{"formula": "Mn2CoInN (manganese cobalt indium nitride)", "sg": "P4/mmm", "xc": "DFT (r2SCAN)", "intraband plasma frequency [eV]": 2.02, "rms Fermi velocity ⟨v_F²⟩^(1/2) [×10⁵ m/s]": 2.68, "bulk resistivity × electron mean free path [×10⁻¹⁶ Ω m²]": 34.2, "ω_p,min [eV]": 1.95, "ħω_p (max) [eV]": 2.06, "resistivity scaling figure of merit ρλ for the best axis [×10⁻¹⁶ Ω m²]": 33.3}
{"formula": "SrNiIn intermetallic", "sg": "C2/m", "xc": "DFT (r2SCAN)", "intraband plasma frequency [eV]": 3.39, "rms Fermi velocity ⟨v_F²⟩^(1/2) [×10⁵ m/s]": 4.56, "bulk resistivity × electron mean free path [×10⁻¹⁶ Ω m²]": 22.1, "ω_p,min [eV]": 1.88, "ħω_p (max) [eV]": 4.43, "resistivity scaling figure of merit ρλ for the best axis [×10⁻¹⁶ Ω m²]": 13.7}
{"formula": "BaIn11Sn intermetallic", "sg": "C2/m", "xc": "DFT (r2SCAN)", "intraband plasma frequency [eV]": 5.54, "rms Fermi velocity ⟨v_F²⟩^(1/2) [×10⁵ m/s]": 8.29, "bulk resistivity × electron mean free path [×10⁻¹⁶ Ω m²]": 14.3, "ω_p,min [eV]": 5.40, "ħω_p (max) [eV]": 5.73, "resistivity scaling figure of merit ρλ for the best axis [×10⁻¹⁶ Ω m²]": 13.0}
{"formula": "Zr4C3Sb", "sg": "P6_3/mmc", "xc": "DFT (r2SCAN)", "intraband plasma frequency [eV]": 4.14, "rms Fermi velocity ⟨v_F²⟩^(1/2) [×10⁵ m/s]": 6.76, "bulk resistivity × electron mean free path [×10⁻¹⁶ Ω m²]": 20.6, "ω_p,min [eV]": 2.75, "ħω_p (max) [eV]": 4.68, "resistivity scaling figure of merit ρλ for the best axis [×10⁻¹⁶ Ω m²]": 16.6}
{"formula": "La2Pt intermetallic", "sg": "Pnma", "xc": "DFT (r2SCAN)", "intraband plasma frequency [eV]": 2.84, "rms Fermi velocity ⟨v_F²⟩^(1/2) [×10⁵ m/s]": 2.99, "bulk resistivity × electron mean free path [×10⁻¹⁶ Ω m²]": 19.3, "ω_p,min [eV]": 2.27, "ħω_p (max) [eV]": 3.37, "resistivity scaling figure of merit ρλ for the best axis [×10⁻¹⁶ Ω m²]": 14.4}
{"formula": "LaTiRh intermetallic", "sg": "P4/nmm", "xc": "DFT (r2SCAN)", "intraband plasma frequency [eV]": 4.31, "rms Fermi velocity ⟨v_F²⟩^(1/2) [×10⁵ m/s]": 3.78, "bulk resistivity × electron mean free path [×10⁻¹⁶ Ω m²]": 10.4, "ω_p,min [eV]": 4.08, "ħω_p (max) [eV]": 4.75, "resistivity scaling figure of merit ρλ for the best axis [×10⁻¹⁶ Ω m²]": 8.84}
{"formula": "NiRh6Ir intermetallic", "sg": "C2/m", "xc": "DFT (r2SCAN)", "intraband plasma frequency [eV]": 4.45, "rms Fermi velocity ⟨v_F²⟩^(1/2) [×10⁵ m/s]": 2.98, "bulk resistivity × electron mean free path [×10⁻¹⁶ Ω m²]": 8.16, "ω_p,min [eV]": 4.34, "ħω_p (max) [eV]": 4.62, "resistivity scaling figure of merit ρλ for the best axis [×10⁻¹⁶ Ω m²]": 7.83}
{"formula": "HfZr3C3N", "sg": "R3m", "xc": "DFT (r2SCAN)", "intraband plasma frequency [eV]": 4.50, "rms Fermi velocity ⟨v_F²⟩^(1/2) [×10⁵ m/s]": 8.32, "bulk resistivity × electron mean free path [×10⁻¹⁶ Ω m²]": 21.1, "ω_p,min [eV]": 3.44, "ħω_p (max) [eV]": 4.94, "resistivity scaling figure of merit ρλ for the best axis [×10⁻¹⁶ Ω m²]": 17.6}
{"formula": "Zr3Ni12Al intermetallic", "sg": "P4/mmm", "xc": "DFT (r2SCAN)", "intraband plasma frequency [eV]": 2.07, "rms Fermi velocity ⟨v_F²⟩^(1/2) [×10⁵ m/s]": 2.30, "bulk resistivity × electron mean free path [×10⁻¹⁶ Ω m²]": 37.4, "ω_p,min [eV]": 1.49, "ħω_p (max) [eV]": 2.31, "resistivity scaling figure of merit ρλ for the best axis [×10⁻¹⁶ Ω m²]": 30.7}
{"formula": "TbCu4Al8", "sg": "I4/mmm", "xc": "DFT (r2SCAN)", "intraband plasma frequency [eV]": 4.44, "rms Fermi velocity ⟨v_F²⟩^(1/2) [×10⁵ m/s]": 6.80, "bulk resistivity × electron mean free path [×10⁻¹⁶ Ω m²]": 17.7, "ω_p,min [eV]": 4.38, "ħω_p (max) [eV]": 4.57, "resistivity scaling figure of merit ρλ for the best axis [×10⁻¹⁶ Ω m²]": 16.6}
{"formula": "ScMoC2 (scandium molybdenum carbide)", "sg": "R-3m", "xc": "DFT (r2SCAN)", "intraband plasma frequency [eV]": 4.73, "rms Fermi velocity ⟨v_F²⟩^(1/2) [×10⁵ m/s]": 4.70, "bulk resistivity × electron mean free path [×10⁻¹⁶ Ω m²]": 10.9, "ω_p,min [eV]": 4.40, "ħω_p (max) [eV]": 4.88, "resistivity scaling figure of merit ρλ for the best axis [×10⁻¹⁶ Ω m²]": 10.5}
{"formula": "La6CuAg intermetallic", "sg": "I4/mmm", "xc": "DFT (r2SCAN)", "intraband plasma frequency [eV]": 3.19, "rms Fermi velocity ⟨v_F²⟩^(1/2) [×10⁵ m/s]": 3.68, "bulk resistivity × electron mean free path [×10⁻¹⁶ Ω m²]": 19.2, "ω_p,min [eV]": 1.14, "ħω_p (max) [eV]": 3.83, "resistivity scaling figure of merit ρλ for the best axis [×10⁻¹⁶ Ω m²]": 13.6}